* AlSbO4 (I41md): r2SCAN D_calc 5.76 g/cc, energy above the convex hull of competing phases -110 meV atom⁻¹, cohesive energy 5.23 eV per atom
* Mg₃TeSeS (Cc, monoclinic): r2SCAN+rVV10 theoretical energy band gap 3.29 eV